Simulation summary

Q: What does PET-OMat-S+D3(BJ) (machine-learned potential) give for C8H8BrNO2 in P21 (+2.25% [100]/[010] shear strain)?
A: The strain energy per atom is 0.017 meV per atom and the τ_shear is 0.130 GPa.

Q: What does PET-OMAD-S (machine-learned potential) give for AlB2-type NbB2 (+2.25% [1-100]/[11-20] shear strain)?
A: The strain energy per atom is 3.070 meV per atom and the τ_shear is 4.791 GPa.

Q: What does DFT (PBEsol) give for Al2In3As2Sb3 in R3m ((0001)-plane biaxial strain: -2%)?
A: The strain energy per atom is 7.812 meV per atom and the half-trace of the in-plane stress tensor (compression negative) is -2.150 GPa.

Task: estimate the PET-OMAD-S+D3(BJ) (machine-learned potential) result for Al5GaP4As2 in Cm ((001)-plane biaxial strain: +1%).
Answer: strain energy per atom 1.755 meV per atom and half-trace of the in-plane stress tensor (compression negative) 1.344 GPa

Q: What does SevenNet-0 (machine-learned potential) give for epsilon-Cu3Sn in Pmmn (+2.4% shear strain between [100] and [010])?
A: The strain energy per atom is 0.653 meV per atom and the τ_shear is 0.601 GPa.

Task: estimate the DFT-LDA result for In7GaSb8 in P-4m2 (+1.6% uniaxial strain along [110]).
Answer: strain energy per atom 1.027 meV per atom and uniaxial stress (+ tensile, − compressive) 0.672 GPa

Task: estimate the PET-OMat-S (machine-learned potential) result for Cu2PtSc2 in I4/mmm (-0.8% uniaxial strain parallel to [110]).
Answer: strain energy per atom 0.550 meV per atom and uniaxial stress (+ tensile, − compressive) -1.326 GPa

Task: estimate the PET-MAD-S 1.6+D3(BJ) (machine-learned potential) result for HfGeN2O in Cc (-1.5% equibiaxial strain in (001), other strain components zero).
Answer: strain energy per atom 3.558 meV per atom and half-trace of the in-plane stress tensor (compression negative) -2.034 GPa

Q: What does DFT (PBEsol) give for Ga6As3P2Sb in Cm (+3% uniaxial strain parallel to [001])?
A: The strain energy per atom is 6.667 meV per atom and the uniaxial stress (+ tensile, − compressive) is 3.127 GPa.

Q: What does GFN1-xTB (tight binding) give for ordered Ga0.5Al0.5As in P-4m2 (+5.4% [100]/[001] shear strain)?
A: The strain energy per atom is 7.753 meV per atom and the τ_shear is 2.022 GPa.

Q: What does DFT (PBEsol) give for BaSrAg2Au2Sn2Se8 in P2 (+1% biaxial strain in the (001) plane)?
A: The strain energy per atom is 0.542 meV per atom and the half-trace of the in-plane stress tensor (compression negative) is 0.339 GPa.

Task: estimate the MACE-MPA-0+D3(BJ) (machine-learned potential) result for tetradymite-type Bi2Te2Se in R-3m (+0.75% uniaxial strain along [1-100]).
Answer: strain energy per atom 0.240 meV per atom and uniaxial stress (+ tensile, − compressive) 0.318 GPa

Q: What does PET-OMAD-S (machine-learned potential) give for Sn5SSe3Te in I4mm (-1% uniaxial strain along [001])?
A: The strain energy per atom is 0.747 meV per atom and the uniaxial stress (+ tensile, − compressive) is -0.868 GPa.

Task: estimate the EAM (force field) result for Fe8Ag in I4/mmm (-3.6% biaxial strain in the (001) plane, other dimensions held).
Answer: strain energy per atom 37.49 meV per atom and half-trace of the in-plane stress tensor (compression negative) -14.57 GPa

Task: estimate the optB88-vdW result for ordered GeS0.5Te0.5 in R3m (+1.5% equibiaxial strain in (0001), other strain components zero).
Answer: strain energy per atom 4.021 meV per atom and half-trace of the in-plane stress tensor (compression negative) 1.615 GPa

Task: estimate the DFT (PBEsol) result for GaInPAs in Pmm2 ((001)-plane biaxial strain: +1.6%).
Answer: strain energy per atom 3.546 meV per atom and half-trace of the in-plane stress tensor (compression negative) 1.495 GPa

Q: What does MACE-MPA-0 (machine-learned potential) give for LiLuCl4 in I41/a (+1.2% biaxial strain in the (100) plane)?
A: The strain energy per atom is 1.297 meV per atom and the half-trace of the in-plane stress tensor (compression negative) is 0.792 GPa.

Q: What does CHGNet 0.3.0+D3(BJ) (machine-learned potential) give for C4H11NO2S in Pmn21 (+3.38% [100]/[001] shear strain)?
A: The strain energy per atom is 0.305 meV per atom and the τ_shear is 0.338 GPa.

Q: What does PET-MAD-S 1.6 (machine-learned potential) give for ordered Ge1.5Si1.5N4 in R3 (-3% uniaxial strain parallel to [0001])?
A: The strain energy per atom is 14.27 meV per atom and the uniaxial stress (+ tensile, − compressive) is -14.66 GPa.

Q: What does SevenNet-l3i5+D3(BJ) (machine-learned potential) give for K3TeO3F3 in R3 ((0001)-plane biaxial strain: -3%)?
A: The strain energy per atom is 6.402 meV per atom and the half-trace of the in-plane stress tensor (compression negative) is -1.970 GPa.

Q: What does PET-OMAD-S (machine-learned potential) give for WBa2O5 in Pnma ((001)-plane biaxial strain: +1%)?
A: The strain energy per atom is 1.297 meV per atom and the half-trace of the in-plane stress tensor (compression negative) is 1.358 GPa.

Q: What does rev-vdW-DF2 give for MoSe2 in P21/m ((001)-plane biaxial strain: -2.4%)?
A: The strain energy per atom is 14.99 meV per atom and the half-trace of the in-plane stress tensor (compression negative) is -4.702 GPa.

Task: estimate the PET-MAD-S 1.6 (machine-learned potential) result for CaYSe2 in R-3m (+4.5% biaxial strain in the (0001) plane).
Answer: strain energy per atom 29.23 meV per atom and half-trace of the in-plane stress tensor (compression negative) 4.270 GPa

Task: estimate the PET-MAD-S 1.6 (machine-learned potential) result for Pt9Zr2Mg in P4/mmm (+2% equibiaxial strain in (110), other strain components zero).
Answer: strain energy per atom 14.12 meV per atom and half-trace of the in-plane stress tensor (compression negative) 6.758 GPa